DFT results

isolated slab with 5 metal-atom layers built from bulk ferroelectric Pca21 ZrO2 in the (111) orientation, polar axis c, with 2 H2O taken up on each face per 46 Å² cell
functional: r2SCAN+rVV10
remark: not checked against measurements; it may have no barrier to the lower form; only metastable
avg. cation Bader charge, cation layer no. 1 from positive polar face: 2.67 e
avg. cation Bader charge, cation layer no. 2 from positive polar face: 2.68 e
avg. cation Bader charge, cation layer no. 3 from positive polar face: 2.68 e
avg. cation Bader charge, cation layer no. 4 from positive polar face: 2.69 e
avg. cation Bader charge, cation layer no. 5 from positive polar face: 2.68 e

unsupported 3-cation-layer HfO2 (201) slab cleaved from the antipolar Pbca phase, indexed on a 10.0 × 5.2 × 5.0 Å cell, bare
functional: r2SCAN+rVV10
remark: not checked against measurements; the film left that phase as it relaxed, and what it became depends on the search
mean QTAIM charge of the cations in cation plane 1 from the surface (top and bottom averaged): 2.59 e
mean QTAIM charge of the cations in cation plane 2 from the surface (top and bottom averaged): 2.63 e